* a-InZnO (In:Zn = 1:5), O atom (bonded to 2 In and 2 Zn; 3.66 Å from the defect) at interstitial H (charge -1; as a hydroxyl; nearest metals Zn at 2.4 Å, Zn at 2.5 Å, In at 2.6 Å, Zn at 2.7 Å and In at 2.9 Å): r2SCAN (remark: not checked against measurements; a learned potential made the glass; it may ionize in a larger cell; metals trap two of the electrons, and in HSE06 such forms are almost never as stable as charge +1; without the cell's charged background, about 0.2 eV higher per unit of positive charge; with the core hole its sign may differ) initial-state O 1s binding-energy shift (relative to its element's mean in the defect-free film) 0.31 eV, initial-state O 1s binding-energy shift (relative to the same atom without the defect) -0.01 eV
* a-InGaZnO (In:Ga:Zn = 2:2:1), O atom (of a hydroxyl; neighbours Zn at 2.00 Å (which has 4 O), In at 2.18 Å (6 O); H at 0.976 Å; 0.98 Å from the defect) at interstitial H (charge +1; as a hydroxyl; nearest metals Zn at 2.4 Å, Zn at 2.4 Å, In at 2.7 Å, In at 3.4 Å and Ga at 3.5 Å): r2SCAN (remark: not checked against measurements; a learned potential made the glass; without the cell's charged background, about 0.2 eV higher per unit of positive charge; with the core hole its sign may differ) initial-state O 1s binding-energy shift (relative to its element's mean in the defect-free film) 0.47 eV, initial-state O 1s binding-energy shift (relative to the same atom without the defect) 1.09 eV
* amorphous form of InGaZnO4, O atom (bonded to 1 Ga and 2 Zn; 3.00 Å from the defect) at interstitial H (charge -1; as H on metal; nearest metals Ga at 1.6 Å, Zn at 2.0 Å, Ga at 2.8 Å, In at 3.0 Å and Ga at 3.3 Å): r2SCAN (remark: not checked against measurements; a learned potential made the glass; usually not the lowest form at this charge; includes a lasting rearrangement of the glass; without the cell's charged background, about 0.2 eV higher per unit of positive charge; with the core hole its sign may differ) initial-state O 1s binding-energy shift (relative to its element's mean in the defect-free film) -0.26 eV, initial-state O 1s binding-energy shift (relative to the same atom without the defect) 0.12 eV
* a-InGaZnO (In:Ga:Zn = 2:1:2), O atom (bonded to 1 In and 3 Zn; 3.52 Å from the defect) at interstitial H (charge -1; as a hydroxyl; nearest metals Zn at 2.4 Å, In at 2.5 Å, Zn at 2.7 Å, Zn at 2.7 Å and In at 2.9 Å): r2SCAN (remark: not checked against measurements; a learned potential made the glass; metals trap two of the electrons, and in HSE06 such forms are almost never as stable as charge +1; includes a lasting rearrangement of the glass; without the cell's charged background, about 0.2 eV higher per unit of positive charge; with the core hole its sign may differ) initial-state O 1s binding-energy shift (relative to its element's mean in the defect-free film) 0.81 eV, initial-state O 1s binding-energy shift (relative to the same atom without the defect) 0.42 eV